Calculated properties

transfer of one hydrogen atom from Si3H8* to the surface, leaving SiH3SiH2SiH2*, on CoSi(100) (Co/Si-terminated, 4.3 preadsorbed PF3/nm²), 1.17 nm² cell
functional: RPBE//rev-vdW-DF2
remark: not checked against measurements; an adsorbed state may be short-lived
ΔE of reaction with adsorbates at infinite separation: 0.15 eV

layer of F atoms adsorbed on the (010) surface of NiSi terminated by Ni and Si, axes b < a < c, 5.2 F atoms/nm²
functional: BEEF-vdW on rescaled rev-vdW-DF2 geometries
remark: the same calculation in rev-vdW-DF2 missed its lab check on pure metals
mean adsorption energy per adsorbed F atom with respect to gaseous HF minus 0.5 H2, negative = exothermic: -1.59 eV

Al2O3 on InGa3Zn2O8 (both amorphous), added Al atom (bonded to 4 O at 1.77 to 1.85 Å; 2.1 Å into the amorphous InGa3Zn2O8 from the interface) at Al on Ga's site (charge 0; 2.1 Å into the amorphous InGa3Zn2O8 from the interface) in a stack
functional: PBEsol ΔSCF on HSE06 geometries
remark: atoms' shifts narrowly missed their lab check; one small model of the interface; the frozen core made Al's shifts 12% off in test molecules; includes this model's interface dipole
core-level shift (CLS) of Al 2p from its mean binding energy inside the pristine (defect-free) amorphous Al2O3: 0.19 eV
initial-state part of ΔEB(Al 2p) w.r.t. the mean EB of interior sites in amorphous Al2O3 with the defect absent: 0.43 eV
Al 2p CLS, screening part (ref. mean line inside defect-free a-Al2O3): -0.24 eV

C vacancy with added 4 H near the interface of nitrided SiO2 on the polar faces of 4H-SiC, 3.8 Å into the 4H-SiC from interface 1, the Si face, (0001), of 4H-SiC against nitrided SiO2
functional: hybrid DFT (HSE06)
remark: one site in one model
total spin moment in charge state 0: 0.00 Bohr magnetons

Sn at the Mo(110)/Ru(0001) coincidence interface, substituting for Mo 1.2 Å from the interface plane, one solute atom per 1.05 nm², matched at 15:16 surface cells, rotated by 24.7°, Ru strained by 3% and 0.9%
functional: DFT (r2SCAN)
remark: not checked against measurements; an idealized interface, with no sites tried inside the Ru
impurity segregation energy with respect to the substitutional position in bulk Mo (negative = attractive): -0.44 eV

hydroxylated α-Al2O3(0001), with 15.3 bridging OH per nm², Al atom (in C6H14AlO2; bonded to 2 O, and to 3 O of the surface) of the adsorbed product of the step O-H* + Al(OiPr)3 → O-Al(OiPr)2* + iPrOH, coverage 0.73 per nm²
functional: PBEsol ΔSCF on r2SCAN+rVV10 geometries
remark: its lab check passed, but had no case like this; its calibration, in a metal, may not carry over; the product may have lower forms
BE(Al 2p3/2) relative to E_vac of the surface prior to adsorption (single-line experimental calibration): 77.70 eV

reaction Co(CH3N(CH2)CH2CH2N(CH3)CH3)* → Co* + CH3N(CH2)CH2CH2N(CH3)CH3* on Al/Co-terminated CoAl(110) precovered with 2.2 I per nm², 0.91 nm² cell
functional: rev-vdW-DF2
remark: this method puts whole depositions too far uphill
ΔE of reaction with adsorbates at infinite separation: 0.48 eV

molybdenum mononitride (Pnma, orthorhombic), S at an interstitial site, another low site, S takes a site of N and pushes that atom out, S next to 6 Mo and 7 N, host N displaced off the lattice sites, 0.08 Å from the nearest ideal N site
functional: RPBE on rescaled r2SCAN geometries
remark: not checked against measurements; the small cell strains the interstitial, raising its energy
energy relative to the most stable r2SCAN site (S with 6 Mo and 7 N neighbors, host N displaced off the lattice sites) excluding zero-point energy: 0.26 eV

gaseous RuH2(PF3)3, name: dihydridotris(trifluorophosphine)ruthenium
functional: binary-encounter-Bethe (BEB) theory on G0W0 levels//ωB97X-D3(BJ)
remark: not checked against measurements
total EI cross section (10 eV): 0.0332 Å²
total EI cross section (12 eV): 0.646 Å²
total EI cross section (15 eV): 2.08 Å²
total EI cross section (20 eV): 5.54 Å²
total EI cross section (30 eV): 12.9 Å²
total EI cross section (50 eV): 20.3 Å²

Si on Mo's site in a stack of monoclinic HfO2(010) between Mo(110) electrodes, in the electrode's outer plane at interface 1, at a site bonded to 10 Mo + 1 O, 9.4×10¹³ per cm²
functional: hybrid DFT (HSE06)
remark: one site in one model; a hybrid's energy for a metal is a doubtful reference; not checked against measurements
formation energy at the electrode's Fermi level (against Si and bcc Mo): -0.52 eV

amorphous SiO2 bearing 2.1 trimethylsiloxy (OSiMe3) groups and 2.1 OH groups per nm², recoil ejection of OH from the surface, kick along the outward normal to the group OH as a whole, which has 1 O-Si bond to the surface and whose O lies 4.09 Å below the highest atom, 1.45 nm² cell at 0 K
functional: HSE06 on r2SCAN geometries
remark: not checked against measurements; a learned potential made the glass
frozen-geometry removal energy E_rem of neutral OH: 6.01 eV

organosilicate glass (SiCOH) with CH3/Si = 1/3 (Si30C10O55H30 model), reaction Si-CH3 + HBr → Si-Br + CH4 of one molecule with one Si-CH3 bond, at one 1.83 Å bond picked as typical, with the attacked Si bonded to 3 O and 1 C, and the leaving C to 3 H and 1 Si at angles of 110°, 110° and 112° to the bond
functional: r2SCAN+rVV10
remark: this method missed its lab check on reaction energies; the glass is a bond-switching model
ΔE_rxn (vs. free molecule + empty glass, by-product removed to the gas phase, negative = favourable): -0.93 eV